First-principles data

compound & system & method & remark & energy of removal at the most favourable site found, using surface ligands where any are needed [eV] \\
\hline
Si(111), with one H on each top Si atom, after replacing 7.8 H per nm² by Br & removal of one surface atom as SiBr2(g), 1.15 nm² cell & r2SCAN+rVV10 & not checked against measurements; an upper bound & 5.88 \\